Crystal & Case & Method & Remark & Result \\
\hline
amorphous Al2O3 with 7.2 OH per nm² & F atom (bonded to Cl, and to Al of the surface) of intact adsorbed ClF3, coverage 0.90 per nm² & r2SCAN+rVV10 & one small patch, and a learned potential made the glass; the surface is metastable, as it has a lower form; at best metastable, as a reacted form is lower & d(F–Cl) 1.91 Å; interatomic distance of the F-Al bond (adsorbate to substrate) 2.12 Å; vertical position with respect to the top non-H surface atom prior to adsorption -1.6 Å \\
surface-hydroxylated m-HfO$_2$($\bar{1}$11) (2.3 OH_t and 2.3 OH_br per nm²) & F atom (bonded to Cl, and to Hf of the surface) of intact adsorbed ClF3, areal coverage of 0.76 per square nanometer & r2SCAN+rVV10 & partly dissociated, with a bond stretched by over 18%; at best metastable, as a reacted form is lower & d(F–Cl) 1.76 Å; interatomic distance of the F-Hf bond (adsorbate to substrate) 2.34 Å; vertical position with respect to the top non-H surface atom prior to adsorption 0.4 Å \\
Si(111), with one H on each top Si atom & F atom (in ClF, which has no bond to the surface; bonded to Cl) of reacted ClF3 (split into ClF (with no bond to the surface) and 2 × F (on Si)), coverage 0.87 per nm² & r2SCAN+rVV10 & other products may be lower & d(F–Cl) 1.65 Å; vertical position with respect to the top non-H surface atom prior to adsorption 3.2 Å \\